Computed values

According to GFN1-xTB (tight binding), anatase TiO2 (I41/amd) (-1% biaxial strain in the (100) plane) (remark: doubtful) has a mean electron mass of 1.04 m_e. Experiment gives unstrained TiO2 (anatase, I41/amd) an electron mass of 1 m_e (smallest effective mass, slightly oxygen-deficient).
According to PBEsol, LaCuS2 (P2_1/c) has a mean electron mass of 0.46 m_e.
According to PBE, barium aluminum niobate (P4/mmm) (remark: doubtful) has a mean electron mass of 0.43 m_e.
At the PBEsol level, glaserite-type K3NaSe2O8 (P-3m1) (+1.5% uniaxial strain along [1-100]) shows a mean electron mass of 0.55 m_e.